Calculated properties

| Compound | Symmetry | Theory | Result |
|---|---|---|---|
| P4ON6 | Pnnm | r²SCAN | bulk modulus K 165 GPa |
| Rb6AuBr2Cl3 | C2/m | r²SCAN+rVV10 | hole mass along the b-axis 1.2 mₑ |
| CH5MnO4P | Pnma | r²SCAN+rVV10 shifted to the HSE06 gap | absorption threshold for vertical transitions at α = 1 μm⁻¹ 5.68 eV; calculated onset–gap separation (E_onset − E_gap) 0.54 eV; absorption threshold for vertical transitions at α = 10 μm⁻¹ 8.08 eV; direct absorption coefficient at 589 nm 0.00 per μm; ideal solar cell efficiency η (thickness L = 0.5 μm, direct absorption) 0.0 % |
| Y2MoO6 | C2/c | r²SCAN | single-crystal elastic constant C11 204 GPa; single-crystal elastic constant C12 72.7 GPa; single-crystal elastic constant C13 90.9 GPa; single-crystal elastic constant C22 213 GPa; single-crystal elastic constant C23 78.5 GPa; single-crystal elastic constant C33 246 GPa |
| RbTlSiTe2S | C2/m | r²SCAN+rVV10 | effective mass of electrons along the crystallographic a axis 0.36 mₑ; electron effective mass perpendicular to the ab plane 1.2 mₑ; electron effective mass along b 3.6 mₑ |
| Ta2FeGa3 intermetallic | P6_3/mmc | r²SCAN | absolute value of the spin moment μS at the Fe site (SOC included) 2.28 μ_B |
| magnesium manganese gallium carbide (MgMn4GaC2) | P-6m2 | r²SCAN | reflection dip wavelength λ_dip 410 nm; R at the reflectance dip 41 % |
| Ti3Ir4Al intermetallic | Pmma | r²SCAN | number of electrons in occupied 3d states per Ti atom 2.8; band center ε_3d − EF of occupied Ti states -3.11 eV; number of electrons in occupied 5d states per Ir atom 8.0; band center ε_5d − EF of occupied Ir states -3.67 eV; number of electrons in occupied 3p states per Al atom 2.4; band center ε_3p − EF of occupied Al states -4.46 eV |